First-principles data

At the r²SCAN level, the (110) surface of Cs3NaCu2Te2S in Cmcm shows a surface energy γ of 0.14 J m⁻².
At the r2SCAN+rVV10 level, Rb2LiAlAs2 in Ibam shows a crystal density of 3.73 g/cm3, an E_hull (compound itself excluded from the hull) of -65 meV per atom and a cohesive energy per atom of 2.97 eV per atom.
At the DD-r2SCANH with spin-orbit coupling level, Li4Cu2AlSn2BS10 in P2221 shows a calculated bandgap of 2.87 eV.
At the r2SCAN+U+rVV10 level, Na2Mo3F20 in P-3 shows a bulk modulus B of 15 GPa.
At the r²SCAN level, Ba13Ta16O48 in P4/mmm shows a crystal density of 8.47 g/cm3, an E_hull (compound itself excluded from the hull) of 25 meV per atom, a cohesive energy per atom of 6.96 eV per atom and a DOS(E_F) of 0.20 per eV per atom.
At the r²SCAN level, a neutral oxygen vacancy (V_O) in AgMoO3 in R-3c (O-rich) shows a formation energy E_f of 4.26 eV.
At the r²SCAN level, Zr3ZnO(010) in Cmcm shows a surface energy γ of 1.60 J m⁻².
According to r2SCAN+rVV10, SrCaY2F10 in I4/mmm has a crystal density of 4.42 g/cm3 and a cohesive energy per atom of 5.93 eV per atom.
According to HSE, Lu17Al15O48 in P-1 has a calculated bandgap of 7.43 eV.
According to G0W0@HSE06, RuTe2 in Pa-3 (start: HSE06) has a minimum direct G0W0 band gap (HSE06 starting point) of 0.62 eV and a minimum direct gap minus fundamental gap (G0W0 on HSE06) of 0.09 eV.
At the r²SCAN level, ScCuSb in R3m (remark: another defect is cheaper) shows a lowest E_f (antisite pair) of 3.13 eV.
According to HSE, KBa2PCl2 in P63mc has a calculated bandgap of 2.13 eV.
According to r2SCAN+rVV10, As4S3 in R3m has a bulk modulus B of 12 GPa. In experiments on As4S3 (dimorphite, Pnma), the bulk modulus is 17 GPa (static compression).
At the r2SCAN+rVV10 level, Pa(OH)5·H2O in Cm shows a crystal density of 4.69 g/cm3, an E_hull (compound itself excluded from the hull) of 58 meV per atom and a cohesive energy per atom of 4.57 eV per atom.
According to r2SCAN+rVV10, GeSi(111) in Pnma has a surface energy γ of 1.41 J m⁻².
At the r²SCAN level, ReIrAl3 in P4/mmm shows a crystal density of 10.98 g/cm3, an E_hull (compound itself excluded from the hull) of 83 meV per atom, a cohesive energy per atom of 5.65 eV per atom and a DOS(E_F) of 0.37 per eV per atom.
According to r²SCAN, a neutral selenium vacancy (V_Se) in MgHfSe3 in R-3 has a net magnetic moment of the vacancy supercell relative to the pristine supercell of 0.00 μ_B.
According to GGA-PBEsol, the (211) surface of B2 HfIr in Pm-3m has a surface energy γ of 1.77 J m⁻².
At the r2SCAN+rVV10 level, MgIn9 in P2/m shows an atomic volume of 25.4 A^3/atom.
According to rev-vdW-DF2, AlNbSe2I5 in C2/m has an atomic volume of 34.9 A^3/atom.
At the r²SCAN level, MnScHf3N5 in R3m shows a bulk modulus B of 228 GPa.
At the PET-MAD level, the (001) surface of Pd7Tl in P4/mmm shows a MLIP molecular adsorption energy of H2O (MLIP-relaxed structures) of -0.48 eV.
According to GGA-PBEsol, Li2Ti9N12 in C2/m has a formation energy from the elements of -1.55 eV per atom.
At the r2SCANh level, TlAgMg24Cd6O32 in Cm shows a formation energy from the elements of -2.39 eV per atom.
According to HSE, pyrochlore Lu2Ge2O7 in Fd-3m has a calculated lowest direct bandgap of 5.50 eV, a crystal density of 8.53 g/cm3 and an E_hull (compound itself excluded from the hull) of 6 meV per atom.
According to r2SCAN+rVV10, W3TeS5 in Pm has a lowest E_f (antisite pair) of 9.17 eV.
At the DD-r2SCANH level, KSiB5 in P4mm shows an energy by which the lowest direct gap exceeds the band gap with the DD-r2SCANH functional of 0.00 eV.
According to HSE06+D3, LiInI2 in I-42d has a calculated bandgap of 2.90 eV.
At the r2SCAN+rVV10 level, Pt7Te in I4/mmm shows a formation energy from the elements of -0.06 eV per atom.
According to r²SCAN, Sc2TiO5(10-4) in P21/c has a surface energy γ of 1.06 J m⁻².
At the r2SCAN+rVV10 level, La4ZnSb2 in I-42d shows an average energy of a set of vacancies of 1.72 eV.
According to r2SCAN+rVV10, Li2SiTeSe2 in Cmc21 has an atomic volume of 24.8 A^3/atom.